| crystal | symmetry | functional | result |
|---|---|---|---|
| AlAsO₄ | R32, no. 155 | r2SCAN+rVV10 | effective hole mass mh* along the direction of largest mass 36.44 m_0; splitting between the top two valence bands at the VBM 0.07 eV; minimum CB to CB+1 separation ΔE_min around the CBM 1.55 eV; smallest energy separation to the next band among states near the valence band maximum 0.00 eV |
| Pb₃Cu₂Si₂S₈ | C2, no. 5 | r2SCAN+rVV10 | effective hole mass mh* along the direction of largest mass 20.57 m_0; splitting between the top two valence bands at the VBM 0.22 eV; minimum CB to CB+1 separation ΔE_min around the CBM 0.33 eV; smallest energy separation to the next band among states near the valence band maximum 0.10 eV; abs(Ec↑ − Ec↓) 0.00 eV; splitting between the spin-up and spin-down valence band maxima 0.00 eV |
| PbGeO₃ | R3̄, no. 148 | r²SCAN | effective hole mass mh* along the direction of largest mass 1.42 m_0; splitting between the top two valence bands at the VBM 0.93 eV; minimum CB to CB+1 separation ΔE_min around the CBM 0.79 eV; smallest energy separation to the next band among states near the valence band maximum 0.75 eV; abs(Ec↑ − Ec↓) 0.00 eV; splitting between the spin-up and spin-down valence band maxima 0.00 eV |
| CdAl₂O(BO₃)₂ | R32, no. 155 | r2SCAN+rVV10 | effective hole mass mh* along the direction of largest mass 12.31 m_0; splitting between the top two valence bands at the VBM 0.02 eV; minimum CB to CB+1 separation ΔE_min around the CBM 2.79 eV; smallest energy separation to the next band among states near the valence band maximum 0.00 eV |